DFT results

r2SCAN gives orthorhombic Ta₄NiCu₃Al₄ (Amm2) (at 10 GPa) a density of states within about 0.4 eV of the Fermi level of 0.696 states/eV per atom.